* GaIn₂Ir (#141): r2SCAN meta-GGA principal EFG component Vzz at the In site -48.5 ×10²¹ V/m², ηQ(In) 0.00, unsigned quadrupole coupling constant (QCC) of In 905 MHz, highest In NQR frequency 151 MHz, principal EFG component Vzz at the Ga site -27.4 ×10²¹ V/m², ηQ(Ga) 0.00
* ZnPt₆Rh₂ (#136): r2SCAN meta-GGA ratio of absorption cross-section to particle volume for a small sphere suspended in water at wavelengths of 400 to 700 nm 12 μm²/μm³, ratio of absorption cross-section to particle volume for a small sphere suspended in water at wavelengths of 700 to 1350 nm 2.5 μm²/μm³
* SrCaAu (Pnma): r2SCAN meta-GGA ratio of absorption cross-section to particle volume for a small sphere suspended in water at wavelengths of 400 to 700 nm 53 μm²/μm³, ratio of absorption cross-section to particle volume for a small sphere suspended in water at wavelengths of 700 to 1350 nm 6.4 μm²/μm³
* Pd₃CaRb₂F₁₂ (#12): r2SCAN meta-GGA cell volume per atom 17 Å³ per atom
* SnCoMgO₄ (#74): r2SCAN+U Mg–O nearest-neighbor distance 2.00 Å, Sn–O nearest-neighbor distance 2.04 Å, Co–O nearest-neighbor distance 2.10 Å
* CuNiCoGe₂ (#51): r2SCAN meta-GGA E_form -0.1 eV/atom
* Sc3SeS2 (Immm): r2SCAN meta-GGA reflectance trough wavelength 420 nm, reflectance at the dip 3 %
* Ga₂Rh₂ScLa (#164): r2SCAN meta-GGA Re εr at 633 nm wavelength -3.1, absorptive part ε2 of the complex permittivity for 633 nm light 18
* C16H15NO2 (P1): r2SCAN+rVV10 cell volume per atom 9 Å³ per atom
* Bi₂AgPtBa (#129): r2SCAN+rVV10 worst-axis ρ0λ 52.6 ×10⁻¹⁶ Ω m²
* HfScSr₂O₆ (#12): r2SCAN meta-GGA cell volume per atom 14 Å³ per atom
* Zn₅Cu₆Ni (#71): r2SCAN meta-GGA E_form -0.1 eV/atom
* Ag₂Pd₃Ca₄ (#12): r2SCAN meta-GGA Fermi-level DOS projected onto Ca 3d orbitals (per eV per Ca atom) 0.35, Fermi-level DOS projected onto Pd 4d orbitals (per eV per Pd atom) 0.12, Fermi-level DOS projected onto Ag 4d orbitals (per eV per Ag atom) 0.029
* SnInIrCa (#12), 193Ir Mössbauer spectroscopy: r2SCAN meta-GGA isomer shift (IS) at the Ir site relative to Ir metal 0.05 mm/s
* Gd(C2O4)Cl·3H2O (P21/c): r2SCAN+rVV10 average QTAIM charge of Gd 2.30 e, average QTAIM charge of H 0.62 e, average QTAIM charge of C 1.76 e, average QTAIM charge of O -1.26 e, average QTAIM charge of Cl -0.73 e
* Bi₄Pd₂Ir (#12): r2SCAN meta-GGA unscreened Drude plasma frequency ħω_p 4.56 eV, minimum unscreened ħω_p over polarizations 3.62 eV, lowest volume plasmon energy Ep 15.73 eV, plasmonic quality factor −ε1/ε2 at 633 nm 0.40, αs (opaque sample) 34 %, luminous transmittance T_lum for a 10 nm thin film 22 %
* PbBiO2Br (Cmcm): r2SCAN meta-GGA Pb 6s orbital occupancy per atom 1.9, barycentre of the filled part of the Pb 6s band referenced to the valence band edge Ev -5.58 eV, Pb 6p orbital occupancy per atom 1.0, barycentre of the filled part of the Pb 6p band referenced to the valence band edge Ev -2.80 eV, Bi 6s orbital occupancy per atom 1.7, barycentre of the filled part of the Bi 6s band referenced to the valence band edge Ev -8.55 eV
* AuPd₃Sb₆Te₂ (#148): r2SCAN meta-GGA unscreened Drude plasma frequency ħω_p 3.88 eV, minimum unscreened ħω_p over polarizations 3.80 eV, lowest volume plasmon energy Ep 16.26 eV, plasmonic quality factor −ε1/ε2 at 633 nm 0.02, αs (opaque sample) 38 %, luminous transmittance T_lum for a 10 nm thin film 16 %
* W₆V₃Nb₂ (#12): r2SCAN meta-GGA N(EF) 0.59 per eV per atom
* Sc₅P₄S (#87): r2SCAN meta-GGA bulk elastic modulus 104 GPa
* RhCaSbO₆ (#163): r2SCAN meta-GGA average QTAIM atomic volume of Ca 12.3 Å3, average QTAIM atomic volume of Rh 10.3 Å3, average QTAIM atomic volume of Sb 9.2 Å3, average QTAIM atomic volume of O 14.3 Å3
* Heusler InMnCu₂: r2SCAN meta-GGA unscreened Drude plasma frequency ħω_p 7.17 eV, lowest volume plasmon energy Ep 2.27 eV, photon-energy span of the clear window above the plasmon 0.00 eV, plasmonic quality factor −ε1/ε2 at 633 nm 1.2, αs (opaque sample) 35 %, luminous transmittance T_lum for a 10 nm thin film 55 %
* La2GeSi3 (Imm2): r2SCAN meta-GGA La 5d orbital occupancy per atom 2.2, occupied La 5d band center relative to the Fermi level -2.72 eV, La 4f orbital occupancy per atom 0.2, occupied La 4f band center relative to the Fermi level -1.56 eV, Ge 4s orbital occupancy per atom 1.3, occupied Ge 4s band center relative to the Fermi level -9.20 eV
* Mn2CoInC (P4/mmm): r2SCAN meta-GGA reflectance trough wavelength 530 nm, reflectance at the dip 37 %
* CoNi2Zn (Pmmm): r2SCAN meta-GGA CIELAB lightness L* 83, CIE 1976 a* coordinate 4, b* value 3, chroma C* 5
* RaAtF (P4/nmm): r2SCAN+rVV10 average QTAIM charge of Ra 1.62 e, average QTAIM charge of At -0.73 e, average QTAIM charge of F -0.89 e
* NH4Sb4F13 (I-4): r2SCAN meta-GGA unsigned quadrupole coupling constant (QCC) of H 0.214 MHz, highest H NQR frequency 0.161 MHz, principal EFG component Vzz at the Sb site -36.5 ×10²¹ V/m², ηQ(Sb) 0.08, unsigned quadrupole coupling constant (QCC) of Sb 479 MHz, highest Sb NQR frequency 144 MHz
* Ni₄Zn₃Sb₂O₁₂ (#15): r2SCAN+U electron effective mass m* 0.32 m0
* ordered K₀.₅Na₀.₅GeBr₃ (#15): r2SCAN+rVV10 E above hull 48 meV per atom, cohesive energy 2.97 eV/atom, mass per unit volume 3.72 g/cm³
* Re₂Th₂Si₂C (#12): r2SCAN meta-GGA shear modulus μ 76.3 GPa, Young's modulus (Y) 195 GPa, Poisson's ratio ν 0.27, mass per unit volume 11.6 g/cm³, modulus of hydrostatic compression 142 GPa, universal elastic anisotropy (AU) 0.74
* Ga₂CdPo₄ (#82): r2SCAN+rVV10 electron effective mass m* 0.06 m0
* C₁₀H₁₀Br₂O₆ (#9): r2SCAN+rVV10 shifted to the HSE06 gap static index of refraction (electronic only) 1.72, electronic part of the relative permittivity (εel) 2.97, index of refraction n for 589 nm light 1.77, Δn(λ → ∞) 0.176, optical birefringence at 589 nm 0.226, Abbe no. 18